Simulation summary

HSE06 on r2SCAN geometries predicts that an O atom (bonded to 1 In, 1 Ga and 1 Zn; to 2 Ga and 3 Zn without the defect; 3.44 Å from the defect) at interstitial H (charge -1; as a hydroxyl; nearest metals Ga at 2.4 Å, Zn at 2.5 Å, Zn at 2.5 Å, Zn at 2.9 Å and Ga at 3.1 Å) in amorphous InGaZnO4 of low density (5.53 g/cm³) (remark: such values missed their lab check; a learned potential made the glass; it may ionize in a larger cell; metals trap two of the electrons, and in HSE06 such forms are almost never as stable as charge +1; includes a lasting rearrangement of the glass) has an electric quadrupole coupling constant C_Q of the O-17 nucleus of -3.13 MHz.
LAK on r2SCAN geometries predicts that an O atom (bonded to 1 In and 2 Ga; 3.73 Å from the defect) at interstitial H (charge -1; as H on metal; nearest metals Ga at 1.5 Å, Ga at 2.8 Å, Ga at 3.1 Å, Ga at 3.3 Å and In at 3.4 Å) in non-crystalline In-Ga oxide of metal composition In:Ga = 1:5 (remark: such values missed their lab check; a learned potential made the glass; usually not the lowest form at this charge) has an electric quadrupole coupling constant C_Q of the O-17 nucleus of 5.88 MHz.
HSE06 on r2SCAN geometries predicts that an O atom (bonded to 1 In, 1 Ga and 2 Zn; 2.90 Å from the defect) at interstitial H (charge -1; as a hydroxyl; nearest metals Zn at 2.3 Å, Zn at 2.5 Å, In at 2.8 Å, In at 2.8 Å and Zn at 2.9 Å) in amorphous 3:1:2 indium-gallium-zinc oxide (remark: such values missed their lab check; a learned potential made the glass; it may ionize in a larger cell; metals trap two of the electrons, and in HSE06 such forms are almost never as stable as charge +1) has an electric quadrupole coupling constant C_Q of the O-17 nucleus of -3.67 MHz.
LAK on r2SCAN geometries predicts that an O atom (bonded to 1 In and 2 Ga; 3.41 Å from the defect) at an O vacancy holding one H (charge -1; as H on metal; the missing O was bonded to 1 In, 2 Ga and 1 Zn; nearest metals Zn at 1.8 Å, In at 2.2 Å, Ga at 2.4 Å, Ga at 3.1 Å and Zn at 3.4 Å) in amorphous 1:2:1 indium-gallium-zinc oxide (remark: such values missed their lab check; a learned potential made the glass; it may ionize in a larger cell; metals trap two of the electrons, and in HSE06 such forms are almost never as stable as charge +1) has an electric quadrupole coupling constant C_Q of the O-17 nucleus of 4.81 MHz.
LAK on r2SCAN geometries gives an O atom (bonded to 3 Ga; 3.63 Å from the defect) at interstitial H (charge -1; as a hydroxyl; nearest metals Ga at 2.4 Å, Ga at 2.4 Å, Ga at 2.5 Å, Ga at 2.8 Å and Ga at 3.2 Å) in Ga2O3 with an amorphous structure (remark: such values missed their lab check; a learned potential made the glass; metals trap two of the electrons, and in HSE06 such forms are almost never as stable as charge +1; includes a lasting rearrangement of the glass) an electric quadrupole coupling constant C_Q of the O-17 nucleus of 4.86 MHz.
LAK on r2SCAN geometries predicts that an O atom (bonded to 4 In; 3.03 Å from the defect) at an O vacancy holding two H (charge 0; as two H on metals; the missing O was bonded to 3 In; nearest metals In at 2.0 Å, In at 2.2 Å, In at 2.5 Å, Zn at 2.6 Å and In at 3.6 Å) in amorphous 3:1:1 indium-gallium-zinc oxide (remark: such values missed their lab check; a learned potential made the glass) has an electric quadrupole coupling constant C_Q of the O-17 nucleus of -0.90 MHz.
r²SCAN predicts that an O atom (bonded to 1 In and 2 Ga; 3.56 Å from the defect) at interstitial H (charge -1; as H on metal; nearest metals Ga at 1.7 Å, In at 2.0 Å, In at 2.7 Å, Ga at 3.0 Å and In at 3.6 Å) in non-crystalline In-Ga oxide of metal composition In:Ga = 1:1 (remark: such values missed their lab check; a learned potential made the glass; usually not the lowest form at this charge) has an electric quadrupole coupling constant C_Q of the O-17 nucleus of 5.46 MHz and an EFG tensor asymmetry of 0.42.
LAK on r2SCAN geometries gives an O atom (bonded to 2 In and 1 Zn; 3.13 Å from the defect) at an O vacancy holding one H (charge +1; as H on metal; the missing O was bonded to 3 In and 1 Zn; nearest metals Zn at 1.9 Å, In at 2.1 Å, In at 2.5 Å, In at 2.6 Å and Zn at 3.5 Å) in amorphous 2:1:1 indium-gallium-zinc oxide (remark: such values missed their lab check; a learned potential made the glass) an electric quadrupole coupling constant C_Q of the O-17 nucleus of 6.09 MHz.
r²SCAN gives an O atom (bonded to 3 In and 1 Zn; 3.06 Å from the defect) at an O vacancy (charge +2; the missing O was bonded to 4 In; nearest metals In at 2.1 Å, In at 2.2 Å, In at 2.3 Å, In at 2.3 Å and In at 3.4 Å) in non-crystalline In-Zn oxide of metal composition In:Zn = 5:1 (remark: such values missed their lab check; a learned potential made the glass; includes a lasting rearrangement of the glass; the sign means little, as η is near 1) an electric quadrupole coupling constant C_Q of the O-17 nucleus of -2.59 MHz and an EFG tensor asymmetry of 0.96.
HSE06 on r2SCAN geometries gives an O atom (bonded to 1 In and 2 Ga; 2.22 Å from the defect) at interstitial H (charge -1; as a hydroxyl; nearest metals Ga at 2.7 Å, In at 2.7 Å, In at 2.8 Å, In at 2.9 Å and In at 3.1 Å) in amorphous 2:2:1 indium-gallium-zinc oxide (remark: such values missed their lab check; a learned potential made the glass; metals trap two of the electrons, and in HSE06 such forms are almost never as stable as charge +1) an electric quadrupole coupling constant C_Q of the O-17 nucleus of 5.39 MHz.
LAK on r2SCAN geometries gives an O atom (bonded to 4 In; 3.47 Å from the defect) at an O vacancy (charge +2; the missing O was bonded to 3 In and 1 Ga; nearest metals In at 2.2 Å, Ga at 2.3 Å, In at 2.3 Å, In at 2.8 Å and Ga at 3.1 Å) in non-crystalline In-Ga oxide of metal composition In:Ga = 3:1 (remark: such values missed their lab check; a learned potential made the glass; the sign means little, as η is near 1) an electric quadrupole coupling constant C_Q of the O-17 nucleus of -3.39 MHz.
r2SCAN with semicore states gives an O atom (bonded to 2 In and 2 Zn at 1.93 to 2.44 Å) in amorphous In-Ga-Zn oxide (In:Ga:Zn = 5:1:6) (defect-free, quenched sample 3) (remark: such values missed their lab check; a learned potential made the glass) an electric quadrupole coupling constant C_Q of the O-17 nucleus of 2.48 MHz.
r2SCAN with semicore states gives an O atom (bonded to 3 In and 1 Ga at 1.88 to 2.24 Å) in amorphous 4:2:3 indium-gallium-zinc oxide (pristine structure from quench run 5) (remark: such values missed their lab check; a learned potential made the glass; the sign means little, as η is near 1) an electric quadrupole coupling constant C_Q of the O-17 nucleus of 0.87 MHz.
HSE06 on r2SCAN geometries predicts that an O atom (bonded to 1 In, 2 Ga and 1 Zn at 1.87 to 2.09 Å) in amorphous In-Ga-Zn oxide (In:Ga:Zn = 2:3:1) (defect-free, quenched sample 2) (remark: such values missed their lab check; a learned potential made the glass) has an electric quadrupole coupling constant C_Q of the O-17 nucleus of 2.19 MHz.